Computed values

| Formula | Symmetry | System | Method | Result |
|---|---|---|---|---|
| Bi2Cd2Mg | C2/c | - | DFT (PBEsol) | volume 27.3 Å³ per atom |
| FeZr2H5 | Cmcm | - | r2SCAN meta-GGA | largest atomic moment 1.48 μB; magnetisation 0.00 T; size of the spin polarisation at Fermi level 0.0 %; lead of parallel spins over the best other order -68 meV per magnetic atom |
| Pt4Fe2Mn2B | P4/mmm | - | r2SCAN meta-GGA | magnetic moment 0.00 μB per atom |
| LuBi | P63/mmc | - | r2SCAN meta-GGA | magnetic moment 0.00 μB per atom |
| Cr2Ba3O8 | C2 | double counting: following, kelvin: 600 | PBEsol+DMFT at 600 K | magnetic ions' share of the states at the poorer edge of that gap 0.0 % |
| hexagonal MnCsF3 | P6_3/mmc | - | HSE06 hybrid DFT | narrowing of the HSE06 gap on aligning the spins 0.99 eV; HSE06 gap with parallel spins 4.70 eV |
| ThP2O6Cl2 | P2_1/c | - | r2SCAN+rVV10 | magnetic moment 0.00 μB per atom |
| OsCuCa2O6 | P2_1/c | - | r2SCAN meta-GGA | magnetic moment 0.10 μB per atom |
| Fe2BaSi2O8 | P-3 | - | r2SCAN+U | formation energy -2.64 eV per atom |
| NaPH2 | P42/mnm | - | r2SCAN meta-GGA | formation energy -0.22 eV per atom |
| AlGaCu2S4 | I-4 | - | r2SCAN meta-GGA | formation energy -0.84 eV per atom |
| IrSi3P3 | Cmc2_1 | - | r2SCAN meta-GGA | formation energy -0.50 eV per atom |